In2SnF4 (I4/mmm, tetragonal), in the unit cell of In2PbF4
functional: evGW0@r2SCAN
computed band gap: 2.3 eV

Li2Au2SeS (C2/m, monoclinic), -0.5% equibiaxial strain in (010)
functional: DFT-HSE06
remark: doubtful: two programs disagree under PBEsol
computed band gap: 1.8 eV

Sn4PbHgSe6 (C2/m)
functional: TPSS
computed band gap: 0.0 eV

La2YCu3O6 (C2/m, monoclinic)
functional: DFT-HSE06
computed band gap: 3.9 eV

BaCo2Ge (P63/mmc, hexagonal), under 1.5 GPa pressure
functional: TM
computed band gap: 0.0 eV

CsKHgPb (Ama2, orthorhombic)
functional: DFT (LDA)
computed band gap: 0.3 eV

CsRb4CuSb2 (R-3m, rhombohedral), +1.5% [0001]/[1-100] shear strain
functional: DFT-HSE06
computed band gap: 1.3 eV

Ag3Pd2Sn (C2, monoclinic), under 2.5 GPa pressure
functional: DFT-HSE06
computed band gap: 0.0 eV

red lead (Pb3O4) (Pbam, orthorhombic), under 9 GPa pressure
functional: HISS
computed band gap: 1.9 eV
lab value: Pb3O4 (red lead, P42/mbc) at ambient pressure: band gap 2.25 eV

Zr3Ti3C2N4 (Pmm2, orthorhombic), ε_[010] = +2.4%, uniaxial
functional: DFT-HSE06
computed band gap: 0.0 eV

tin arsenide (SnAs) (C2/m, monoclinic)
functional: DFT-HSE06
computed band gap: 0.5 eV

Au2CoGeS4 (Pmn21, orthorhombic)
functional: DFT-HSE06
remark: not the ground state
computed band gap: 1.4 eV

Nb6MnMg (Pm-3, cubic), ε_[111] = -0.8%, uniaxial
functional: DFT-PBEsol
computed band gap: 0.0 eV

Sc2Si4O11 (P-1)
functional: GW (G0W0 from HSE06)
computed band gap: 7.7 eV

MgZnIn4Se8 (R3m, rhombohedral)
functional: DFT-PBEsol
computed band gap: 0.0 eV

strontium carbonate (SrCO3) (R32, rhombohedral)
functional: vdW-DF-cx
computed band gap: 4.8 eV